Computed values

## cotunnite-type MnF2 (No. 62), Li(i)^{×} center, 24-atom host supercell
r2SCAN results
remark: not the ground state
largest host-atom relaxation distance: 0.786 Å

## tetragonal Na2AgCl3 (No. 139), O(i)^{×} center, 30-atom host supercell
r2SCAN results
largest host-atom relaxation distance: 0.647 Å